First-principles data

ScIn2GaN4 in P3m1, No. 156 was studied in DFT-PBEsol, where its calculated largest energy gap near the Fermi level equals 0.894 eV and its calculated E_LUMO − E_HOMO equals 0.894 eV.

Within PW91, a (0001) film of FeCo2 (about 12 Å thick ({111} on the underlying cubic axes), with Pd for the outermost Co) is found to have an electronic DOS in a window of about ±0.2 eV centered on the Fermi energy of 0.798 states/eV per atom, a spin polarization ratio near the Fermi energy of -55.01 % and a highest spin moment of any atom of 2.693 Bohr magnetons.

A neutral sodium vacancy (4-fold site) in Na2SO4 in Cmcm, No. 63 (28-atom supercell, referenced to the pure elements) was studied in DFT-r2SCAN (remark: doubtful: it includes the strain energy of another functional's geometry), where its formation energy equals 5.30 eV.

Within DFT-PBEsol, a neutral Sn vacancy (site 1 of 2) in Sn3GeO8 in Immm (24-atom cell, from the pure elements) is found to have a formation energy of 11.99 eV.